First-principles data

At the HSE06 ΔSCF on r2SCAN+rVV10 geometries level, a C atom (in a molecule with no bond to the surface; bonded to 2 H, O and C; C-O 1.43 Å, C-C 1.51 Å; one of 2 alike) of intact adsorbed (3-aminopropyl)triethoxysilane on amorphous SiO2 with 4.1 OH groups/nm² (coverage 0.69 per nm²) (remark: not checked against measurements; one small patch, and a learned potential made the glass; the surface is metastable, as it has a lower form) shows a core-level C 1s binding-energy shift (relative to C bonded to 2 H, O and C in gaseous APTES) of 0.66 eV.